Simulation summary

Compound  Symmetry  Theory  Remark  Heat of formation [eV/atom]
Ca₂FeO₃  Immm, orthorhombic  DFT-PBEsol  not the ground state; doubtful: it relaxed to a cell whose proportions differ from the given one's by over 8%  -2.23
Na₂AlGaTe₄  I4̄2m, tetragonal  DFT-PBEsol  -  -0.61
ordered CdS₀.₄Te₀.₆  Imm2, orthorhombic  PET-MAD-S 1.6 (machine-learned potential)  -  -0.65
ZrNi6P4  P-6m2  hybrid DFT (HSE06)  doubtful: it includes the strain energy of another functional's geometry  -0.72
InAl₃NSb₃  R3m, rhombohedral  hybrid DFT (HSE06)  -  -0.09
Al₃AsSb₂  Imm2, orthorhombic  LAK  doubtful: it includes the strain energy of another functional's geometry  -0.33
RbBaAs  F4̄3m, cubic  PET-OMAD-S (machine-learned potential)  -  -0.69
In₂AlGa₃P₆  P1, triclinic  DFT-PBEsol  -  -0.36
ZnHg3Te4  R3m  PET-OMAD-S (machine-learned potential)  -  -0.19
Ca₂ScAgO₄  P4/mmm, tetragonal  DFT (r2SCAN)  -  -2.62
Ba₂TiCuN  P4/mmm, tetragonal  MACE-MPA-0 (machine-learned potential)  -  -0.25
Ti3Rh2Ag  P4/mmm  r2SCAN+rVV10  -  -0.51